At the r2SCAN on HSE06 geometries level, Ga on N's site in wurtzite GaN in P63mc (charge 0, spin 1, about C3v symmetry, nucleus: Ga with 4 Ga at 2.22 to 2.31 Å, part of the defect and with the most spin) shows a C_Q(⁶⁹Ga) of -83.5 MHz and a Voronoi atomic spin population ρ of 0.666 electrons.
At the PBEsol on HSE06 geometries level, a Ga monovacancy next to H in an interstitial position in beta-Ga2O3 (charge -1, spin 1/2, on the Ga site with 4 O at a mean 1.84 Å, about Cs symmetry, nucleus: Ga with 6 O at 1.95 to 2.05 Å, part of the defect, 3.66 Å from the atom with the most spin) shows a C_Q(⁶⁹Ga) of 18.0 MHz and a Voronoi atomic spin population ρ of -0.001 electrons.
At the PBEsol on HSE06 geometries level, N in an interstitial position in monoclinic InGaZnO4 in P2/m (Ga and Zn ordered in rows, charge +2, spin 1/2, about Cs symmetry, nucleus: Ga with 5 O at 1.83 to 2.09 Å, 2.47 Å from the atom with the most spin) (remark: the sign means little, as η is near 1) shows a C_Q(⁶⁹Ga) of -34.1 MHz.